First-principles data

Zr4Co7Ga [#38] was studied in DFT (r2SCAN), where its bulk modulus equals 153 GPa.

Within r²SCANh, B13C3N12 [#164] is found to have a mean atomic volume of 9.4 Å^3/atom.